Calculated properties

Within B2GP-PLYP-D3(BJ)//ωB97X-D3(BJ), the gas-phase dissociation GeF(OH)3 → GeF(OH)2 + OH (remark: not checked against measurements) is found to have a D_0 of 4.45 eV.
the gas-phase dissociation AlMe(NiPr2) → Al(NiPr2) + CH3 was studied in PBE0-D3(BJ)//ωB97X-D3(BJ) (remark: not checked against measurements), where its D_0 equals 1.70 eV.
Within PBE0-D3(BJ)//ωB97X-D3(BJ), the gas-phase dissociation GaH(NMe2) → GaH + NMe2 (remark: not checked against measurements) is found to have a D_0 of 1.63 eV.
Within CCSD(T)//ωB97X-D3(BJ), the gas-phase dissociation InMe(NMe3) → In(NMe3) + CH3 (remark: not checked against measurements) is found to have a D_0 of 2.31 eV.